DFT results

| Compound | Symmetry | Case | Functional | Remark | Result |
|---|---|---|---|---|---|
| indium monophosphide (InP) | F-43m, cubic | glide on (110) with slip vector 1/2[1-10] | DFT-r2SCAN | not checked against measurements | unstable stacking fault energy γ_usf with relaxation only normal to the slip plane 1258 mJ/m²; normalized displacement at the GSFE curve maximum, with atoms relaxed only normal to the fault plane 0.5; peak restoring shear stress from the GSFE curve, normal-only relaxation 10.18 GPa |
| nickel monogermanide (NiGe) | Pnma, orthorhombic | [010](001) slip, cut between planes with d = 1.00 Å, axes chosen so that c > a > b | RPBE on r²SCAN geometries | not checked against measurements | unstable stacking-fault energy, also relaxed sideways 988 mJ/m² |
| ZnTe | F-43m | slip by 1/2[1-10] on (111), in the glide set | HSE06 on r²SCAN geometries | not checked against measurements | unstable stacking-fault energy, also relaxed sideways 612 mJ/m² |
| aluminium arsenide (AlAs) | F-43m, cubic | glide on (111) with slip vector 1/6[11-2], glide set | LDA on r²SCAN geometries | not checked against measurements | unstable stacking fault energy γ_usf with relaxation only normal to the slip plane 1338 mJ/m²; generalized stacking fault energy (GSFE) at the end of the slip path, relaxed only normal to the fault plane 19.3 mJ/m² |
| ZnSe | F-43m | slip by 1/2[1-10] on (111), in the shuffle set, with 10×10²⁰ free electrons per cm³ | DFT-r2SCAN | not checked against measurements | unstable stacking-fault energy, also relaxed sideways 579 mJ/m²; fraction of the full slip at which the generalized stacking fault energy peaks, also relaxed laterally 0.5 |
| gallium monophosphide (GaP) | P63mc, hexagonal | glide on (10-10) with slip vector 1/3[-12-10], narrowly spaced planes, interplanar spacing 1.11 Å | PBEsol on r²SCAN geometries | not checked against measurements | unstable stacking-fault energy, also relaxed sideways 1784 mJ/m² |
| titanium (Ti) | P63/mmc, hexagonal | glide on (10-10) with slip vector 1/3[-12-10], εzz = −3% (z ∥ plane normal), enthalpy at the corresponding fixed σzz | LDA on r²SCAN geometries | not checked against measurements | unstable stacking fault energy γ_usf with relaxation only normal to the slip plane 306 mJ/m² |
| IrAl | Pm-3m | slip by [001] on (110), under 3% tensile strain along the plane's normal, counting the work against that constant stress | PBEsol on r²SCAN geometries | not checked against measurements | unstable stacking fault energy γ_usf with relaxation only normal to the slip plane 1197 mJ/m² |
| gallium mononitride (GaN) | P63mc, hexagonal | glide on (10-10) with slip vector 1/3[-12-10], cut between adjacent atomic planes with a spacing of 1.84 Å | LDA on r²SCAN geometries | not checked against measurements | unstable stacking fault energy γ_usf with relaxation only normal to the slip plane 2503 mJ/m² |
| scandium trialuminide (Al3Sc) | Pm-3m, cubic | glide on (111) with slip vector 1/2[1-10], interplanar spacing at the slip plane 2.34 Å, 2% biaxial tensile strain in the slip plane | RPBE on r²SCAN geometries | not checked against measurements | unstable stacking-fault energy, also relaxed sideways 587 mJ/m² |
| ruthenium monoaluminide (RuAl) | Pm-3m, cubic | glide on (110) with slip vector 1/2[1-11], εzz = −3% (z ∥ plane normal), enthalpy at the corresponding fixed σzz | RPBE on r²SCAN geometries | not checked against measurements | unstable stacking fault energy γ_usf with relaxation only normal to the slip plane 1225 mJ/m²; generalized stacking fault energy (GSFE) at the end of the slip path, relaxed only normal to the fault plane 876 mJ/m² |
| ZnS | F-43m | slip by 1/6[11-2] on (111), in the glide set, under 3% tensile strain along the plane's normal, counting the work against that constant stress | LDA on r²SCAN geometries | not checked against measurements | unstable stacking fault energy γ_usf with relaxation only normal to the slip plane 778 mJ/m²; generalized stacking fault energy (GSFE) at the end of the slip path, relaxed only normal to the fault plane 9.5 mJ/m² |
| zinc monoxide (ZnO) | P63mc, hexagonal | glide on (0001) with slip vector 1/3[1-100], glide set | PBEsol on r²SCAN geometries | not checked against measurements | unstable stacking fault energy γ_usf with relaxation only normal to the slip plane 953 mJ/m²; generalized stacking fault energy (GSFE) at the end of the slip path, relaxed only normal to the fault plane 54.6 mJ/m² |
| molybdenum monophosphide (MoP) | P-6m2, hexagonal | glide on (01-10) with slip vector 1/3[2-1-10] | RPBE on r²SCAN geometries | not checked against measurements | unstable stacking fault energy γ_usf with relaxation only normal to the slip plane 1769 mJ/m² |
| Sn | I41/amd | slip by [10-1] on (101) | DFT-r2SCAN | not checked against measurements | unstable stacking fault energy γ_usf with relaxation only normal to the slip plane 306 mJ/m²; normalized displacement at the GSFE curve maximum, with atoms relaxed only normal to the fault plane 0.5; peak restoring shear stress from the GSFE curve, normal-only relaxation 2.64 GPa |
| TiAl | P4/mmm | slip by 1/2[1-10] on (111), under 2% compressive biaxial strain in the plane | PBEsol on r²SCAN geometries | not checked against measurements | unstable stacking-fault energy, also relaxed sideways 551 mJ/m² |
| elemental rhodium (Rh) | Fm-3m, cubic | glide on (111) with slip vector 1/2[1-10] | RPBE on r²SCAN geometries | not checked against measurements | unstable stacking fault energy γ_usf with relaxation only normal to the slip plane 868 mJ/m² |
| nickel disilicide (NiSi2) | Fm-3m, cubic | glide on (111) with slip vector 1/2[1-10], 1.52 Å between the planes across the cut, both in-plane directions shortened by 2% | DFT-r2SCAN | not checked against measurements; the true top may lie between two points | unstable stacking-fault energy, also relaxed sideways 690 mJ/m²; fraction of the full slip at which the generalized stacking fault energy peaks, also relaxed laterally 0.24 |
| Zn | P63/mmc | slip by 1/3[2-1-10] on (0001) | LDA on r²SCAN geometries | not checked against measurements | unstable stacking-fault energy, also relaxed sideways 160 mJ/m² |
| germanium (Ge) | Fd-3m, cubic | glide on (111) with slip vector 1/6[11-2], glide set, ε⊥ = +3% (tension positive), work against the corresponding fixed normal stress included | PBEsol on r²SCAN geometries | not checked against measurements | unstable stacking fault energy γ_usf with relaxation only normal to the slip plane 1305 mJ/m²; generalized stacking fault energy (GSFE) at the end of the slip path, relaxed only normal to the fault plane 60.7 mJ/m² |
| indium mononitride (InN) | P63mc, hexagonal | glide on (10-10) with slip vector 1/3[-12-10], interplanar spacing 2.05 Å at the slip plane, free-hole concentration 2×10²⁰ cm⁻³ | DFT-r2SCAN | not checked against measurements | unstable stacking fault energy γ_usf with relaxation only normal to the slip plane 1497 mJ/m²; normalized displacement at the GSFE curve maximum, with atoms relaxed only normal to the fault plane 0.5; peak restoring shear stress from the GSFE curve, normal-only relaxation 13.87 GPa |
| boron monoarsenide (BAs) | F-43m, cubic | glide on (111) with slip vector 1/2[1-10], shuffle-set slip, 2×10²⁰ valence-band holes per cubic centimeter | DFT-r2SCAN | not checked against measurements | unstable stacking fault energy γ_usf with relaxation only normal to the slip plane 3112 mJ/m²; normalized displacement at the GSFE curve maximum, with atoms relaxed only normal to the fault plane 0.5; peak restoring shear stress from the GSFE curve, normal-only relaxation 32.19 GPa |
| lead monotelluride (PbTe) | Fm-3m, cubic | glide on (110) with slip vector 1/2[1-10] | PBEsol on r²SCAN geometries | not checked against measurements; the crystal is soft or unstable, so it depends on the cell's height | unstable stacking fault energy γ_usf with relaxation only normal to the slip plane 386 mJ/m² |
| copper (Cu) | Fm-3m, cubic | glide on (111) with slip vector 1/6[11-2], on the plane adjacent to an intrinsic stacking fault (twinning path) | PBEsol on r²SCAN geometries | not checked against measurements | unstable SFE with respect to the perfect crystal, out-of-plane relaxation only 216 mJ/m²; generalized stacking fault energy (GSFE) at the end of the slip path, referenced to the perfect crystal, relaxed only normal to the fault plane 47.6 mJ/m² |
| niobium disilicide (NbSi2) | P6222, hexagonal | glide on (01-10) with slip vector 1/3[2-1-10], cut between adjacent atomic planes with a spacing of 0.66 Å | RPBE on r²SCAN geometries | not checked against measurements | unstable stacking fault energy γ_usf with relaxation only normal to the slip plane 2575 mJ/m² |
| titanium diboride (TiB2) | P6/mmm, hexagonal | [0001](11-20) slip, cut between adjacent atomic planes with a spacing of 1.51 Å | LDA on r²SCAN geometries | not checked against measurements | unstable stacking fault energy γ_usf with relaxation only normal to the slip plane 4978 mJ/m² |
| Cd | P63/mmc | slip by 1/3[-1-123] on (11-22) | RPBE on r²SCAN geometries | not checked against measurements | unstable stacking-fault energy, also relaxed sideways 186 mJ/m² |
| cadmium monosulfide (CdS) | F-43m, cubic | glide on (111) with slip vector 1/2[1-10], glide set | LDA on r²SCAN geometries | not checked against measurements | unstable stacking fault energy γ_usf with relaxation only normal to the slip plane 2311 mJ/m² |
| cadmium(II) telluride (CdTe) | F-43m, cubic | glide on (111) with slip vector 1/6[11-2], glide set, εxx = εyy = +2% with z along the slip-plane normal | HSE06 on r²SCAN geometries | not checked against measurements | unstable stacking fault energy γ_usf with relaxation only normal to the slip plane 448 mJ/m²; generalized stacking fault energy (GSFE) at the end of the slip path, relaxed only normal to the fault plane 12.1 mJ/m² |
| RhAl | Pm-3m | slip by [001] on (110), under 2% tensile biaxial strain in the plane | RPBE on r²SCAN geometries | not checked against measurements | unstable stacking fault energy γ_usf with relaxation only normal to the slip plane 1286 mJ/m² |
| Zr | P63/mmc | slip by 1/3[1-100] on (0001), under 3% tensile strain along the plane's normal, counting the work against that constant stress | DFT-r2SCAN | not checked against measurements | unstable stacking fault energy γ_usf with relaxation only normal to the slip plane 335 mJ/m²; normalized displacement at the GSFE curve maximum, with atoms relaxed only normal to the fault plane 0.7; peak restoring shear stress from the GSFE curve, normal-only relaxation 3.69 GPa; generalized stacking fault energy (GSFE) at the end of the slip path, relaxed only normal to the fault plane 264 mJ/m² |
| Cu-Zn compound CuZn | Pm-3m, cubic | [001](110) slip | RPBE on r²SCAN geometries | not checked against measurements | unstable stacking fault energy γ_usf with relaxation only normal to the slip plane 793 mJ/m² |